First-principles data

Al2CS (space group R3m, #160), substitutional arsenic on the carbon site, under -2% of biaxial strain in the (0001) plane (on the ordered crystal's own axes), 1 in 7 / HSEsol / calculated largest eigenvalue gap in the neighborhood of the Fermi level 1.255 eV / calculated gap between the highest occupied and lowest unoccupied levels 0.000 eV